{"compound": "indium monochloride", "space_group": "I4/mmm, No. 139", "method": "LDA (VWN)", "electron band mass [mₑ]": 0.41}
{"compound": "AgLaSTe", "space_group": "P2₁/c, No. 14", "system": "biaxially strained by +1.6% in the (010) plane, cell otherwise fixed", "method": "PBE0@PBE", "calculated Eg (direct) [eV]": 2.195}
{"compound": "Bi₂NaRbO₄", "space_group": "C2, No. 5", "method": "SevenNet-0+D3(BJ) (machine-learned potential)", "remark": "doubtful: it relaxed to a cell whose proportions differ from the given one's by over 8%", "bulk modulus B [GPa]": 28}
{"compound": "LaRbAsCl", "space_group": "R3m, No. 160", "system": "in the CsLaAsCl lattice", "method": "GGA-PBEsol", "mean distance to the closest neighbouring atom [Å]": 3.115, "mean bond length between the Rb site and its 6 nearest neighbours [Å]": 3.539}
{"compound": "ordered InSe₀.₇₅S₀.₂₅", "system": "2D form", "method": "GGA-PBEsol", "remark": "doubtful", "directionally averaged hole effective mass (harmonic mean) [mₑ]": 3.593}
{"compound": "PbFCl-type zirconium oxide sulfide", "system": "biaxially strained by -1.5% in the (001) plane", "method": "GGA-PBE", "cell length a [Å]": 3.557, "lattice constant c [Å]": 6.469, "density [g/cm3]": 5.650, "mean distance to the closest neighbouring atom [Å]": 2.379, "minimum first-shell coordination distance d_min of Zr [Å]": 2.187, "longest Zr bond length in the first coordination shell [Å]": 2.187, "measured": "unstrained ZrOS (phase not stated): density 4.87 g/cm³"}
{"compound": "ZrTaSiGe", "space_group": "Pm", "method": "PET-MAD-S 1.6 (machine-learned potential)", "Voigt–Reuss–Hill shear modulus [GPa]": 81.37, "polycrystalline Young's modulus (Hill) [GPa]": 207.6}
{"compound": "Cr3Si-type Ta₃Si", "method": "PET-OMat-S (machine-learned potential)", "remark": "without LO-TO splitting", "highest phonon wavenumber at q = 0 (without LO–TO splitting) [cm^-1]": 248}
{"compound": "HfSnS4", "space_group": "C2/m", "method": "vdW-DF-cx", "remark": "doubtful: it includes the strain energy of another functional's geometry", "formation energy per atom [eV atom⁻¹]": -1.08}
{"compound": "Al₂GaSbAs₂", "space_group": "I4̄m2, No. 119", "system": "under 6 GPa pressure", "method": "GGA-PBE", "cell volume per atom [A^3/atom]": 23.7}
{"compound": "PbCd₂Se₃", "space_group": "I4̄m2, No. 119", "method": "MS2", "calculated Eg (direct) [eV]": 1.163}
{"compound": "ordered CuCl₀.₂₅I₀.₇₅", "space_group": "Cm, No. 8", "system": "under 2 GPa pressure", "method": "vdW-DF", "calculated Eg (direct) [eV]": 1.175}